r²SCAN+rVV10 predicts that Fe₂Al₂Se₅ (space group P3̄m1) (remark: the magnetic order is undecided) has a net magnetization of 0.00 Bohr magnetons per atom.
DFT-r2SCAN predicts that orthorhombic lanthanum gallate (space group Pnma) has a net magnetization of 0.00 Bohr magnetons per atom.
DFT-r2SCAN predicts that gadolinium molybdate (Gd₂Mo₃O₁₂) (space group Pba2) (remark: the magnetic order is undecided) has a net magnetization of 0.00 Bohr magnetons per atom.
DFT-r2SCAN gives YZr₃Ir₂ (space group Pmc2₁) a net magnetization of 0.00 Bohr magnetons per atom.
HSEsol predicts that Ag₈Mg₁₆Ga₇SbTe₃₂ (space group I4̄2m) has a net magnetization of 0.00 Bohr magnetons per atom.
r²SCAN+rVV10 gives Ca3EuO4 (space group P4/mmm) (remark: the magnetic order is undecided) a net magnetization of 0.88 Bohr magnetons per atom.
DFT-HSE06 predicts that CuGe2P3 (space group Cc) has a net magnetization of 0.00 Bohr magnetons per atom.
DFT-HSE06 predicts that Ga10Sn2O19 (space group Cmc21) has a net magnetization of 0.00 Bohr magnetons per atom.
DFT-r2SCAN gives CuGaGeTe4 (space group I-4) a net magnetization of 0.00 Bohr magnetons per atom.
DFT-r2SCAN gives Ca₃Zn₂Sn₃ (space group Cmcm) a net magnetization of 0.00 Bohr magnetons per atom.
DFT-r2SCAN predicts that Hf₁₅RuSi₁₆ (space group Cm) has a net magnetization of 0.00 Bohr magnetons per atom.
r²SCAN+rVV10 predicts that AgAlP₂S₆ (space group C2) has a net magnetization of 0.00 Bohr magnetons per atom.
DFT-r2SCAN gives Ti₅TaCo₄ (space group P4/mmm) (remark: the magnetic order is undecided) a net magnetization of 0.33 Bohr magnetons per atom.
DFT-HSE06 predicts that MgAu2(SO4)4 (space group Fdd2) has a net magnetization of 0.00 Bohr magnetons per atom.
DFT-r2SCAN predicts that TbPdTl (space group P6̄2m) (remark: 4f moments left out) has a net magnetization of 0.00 Bohr magnetons per atom.
DFT-r2SCAN gives Ga4SnS4 (space group Pa-3) a net magnetization of 0.00 Bohr magnetons per atom.
DFT-r2SCAN gives Hf4VN4 (space group I4/m) a net magnetization of 0.14 Bohr magnetons per atom.
r²SCAN+rVV10 predicts that Ba₂Ag₂Te₃ (space group R3̄m) has a net magnetization of 0.00 Bohr magnetons per atom.
r²SCAN+rVV10 predicts that Zr2Hg3In3 (space group P4mm) has a net magnetization of 0.00 Bohr magnetons per atom.
DFT-r2SCAN predicts that NbV₃C₂ (space group Imma) has a net magnetization of 0.00 Bohr magnetons per atom.
DFT-r2SCAN gives ScRh₃As (space group I4mm) a net magnetization of 0.00 Bohr magnetons per atom.
DFT-r2SCAN gives HoNi₂Si₃ (space group I4/mmm) (remark: 4f moments left out; the magnetic order is undecided) a net magnetization of 0.00 Bohr magnetons per atom.
r²SCAN+rVV10 predicts that Cd3Te2S (space group P3m1) has a net magnetization of 0.00 Bohr magnetons per atom.
DFT-r2SCAN predicts that Sr₂PdTiO₆ (space group R3̄) has a net magnetization of 0.00 Bohr magnetons per atom.